DFT results

Compound, Space group, Theory, Remark, Total magnetic moment per atom [μB/atom]
RbNiO, "Cmcm, orthorhombic", r2SCAN, -, 0.00
PbSnF8, "C2/c, monoclinic", r2SCAN+rVV10, -, 0.00
Yb3BiN, "Pm-3m, cubic", PBE, -, 0.00
ThRe2C3, "Cmmm, orthorhombic", r2SCAN, -, 0.00
LiNbO3, Fmm2, r2SCAN, -, 0.00
Ti2NiSi6, "Cmmm, orthorhombic", r2SCAN, -, 0.00
Ru2PdPt6Pb, "I4/mmm, tetragonal", r2SCAN, the magnetic order is undecided, 0.14
Cs3TeCl, "P6_3/mmc, hexagonal", r2SCAN+rVV10, -, 0.00